Within DFT-r2SCAN, Ca2Pt3O8 (R-3m) is found to have an elastic shear modulus of 47 GPa and an elastic modulus of 126 GPa.

KCoO2 (I-42d) was studied in DFT-r2SCAN, where its mass per unit volume equals 3.70 g cm⁻³ and its cohesive energy Ec equals 4.27 eV/atom. Experimentally, KCoO2 (tetragonal, P4/nmm) has a density of 3.65 g/cm³ (powder, directly measured, not X-ray density).

Within the learned potential PET-OMATPES, at its own relaxed structure and not DFT's, GdMgPt6 (Fm-3m) is found to have a volume of the structure optimised with an ML potential alone of 16.44 A^3/atom, a MLFF formation energy at the MLFF-optimized geometry of -0.772 eV/atom and a MLIP hull distance at the MLIP-optimized geometry of 52 meV per atom.

monoclinic K2Ag4Se3 (#12) was studied in r²SCAN+rVV10, where its elastic shear modulus equals 14 GPa and its elastic modulus equals 37 GPa.